First-principles data

DFT-r2SCAN predicts that PrAuSn (space group P63/mmc) has a shear modulus G of 35.7 GPa, a Young's modulus E of 92.8 GPa, a Poisson's ratio (μ) of 0.30, a calculated density of 9.71 g/cm^3, a bulk modulus B of 72.4 GPa and a universal anisotropic index of 0.34. DFT-r2SCAN gives LiSnF5 (space group C2/c, #15) a shear modulus G of 11.1 GPa, a Young's modulus E of 28.1 GPa, a Poisson's ratio (μ) of 0.27, a calculated density of 3.68 g/cm^3, a bulk modulus B of 12.0 GPa and a universal anisotropic index of 8.0. DFT-r2SCAN gives TiMnAu6 (space group C2/m) a shear modulus G of 38.0 GPa, a Young's modulus E of 105 GPa, a Poisson's ratio (μ) of 0.38, a calculated density of 15.7 g/cm^3, a bulk modulus B of 151 GPa and a universal anisotropic index of 1.1. DFT-r2SCAN gives Co5Al6 (space group Immm) a shear modulus G of 112 GPa, a Young's modulus E of 269 GPa, a Poisson's ratio (μ) of 0.21, a calculated density of 5.65 g/cm^3, a bulk modulus B of 152 GPa and a universal anisotropic index of 0.11. r2SCAN+U gives FeBPO4(OH)2 (space group P3221) a shear modulus G of 38.1 GPa, a Young's modulus E of 101 GPa, a Poisson's ratio (μ) of 0.32, a calculated density of 3.13 g/cm^3, a bulk modulus B of 94.4 GPa and a universal anisotropic index of 0.38. DFT-r2SCAN gives PrB2O4Cl (space group P-1, #2) a shear modulus G of 38.9 GPa, a Young's modulus E of 101 GPa, a Poisson's ratio (μ) of 0.30, a calculated density of 4.10 g/cm^3, a bulk modulus B of 76.5 GPa and a universal anisotropic index of 3.1. r2SCAN+rVV10 gives Y2AlTe (space group Cmcm) a shear modulus G of 40.5 GPa, a Young's modulus E of 101 GPa, a Poisson's ratio (μ) of 0.25, a calculated density of 5.11 g/cm^3, a bulk modulus B of 66.9 GPa and a universal anisotropic index of 0.74. DFT-r2SCAN predicts that AgTaTeO6 (space group P-31c, #163) has a shear modulus G of 24.1 GPa, a Young's modulus E of 65.7 GPa, a Poisson's ratio (μ) of 0.37, a calculated density of 6.88 g/cm^3, a bulk modulus B of 57.8 GPa and a universal anisotropic index of 4.8.